Crystal	Symmetry	Method	Lattice parameter a [Å]	Lattice parameter c [Å]	ρ [g/cm³]	Average nearest-neighbor distance [Å]	Minimum atomic pair distance r_min [Å]
In2Ir3V	#123	GGA-PBEsol	2.901	11.05	15.31	2.701	2.603